According to HISS, trigonal O1 Zn1 (No. 156) has a calculated widest gap near the Fermi level of 3.366 eV and a calculated gap between filled and empty levels of 3.366 eV. In the lab, O1 Zn1 (P63mc) shows a band gap of 3.4 eV (298 K).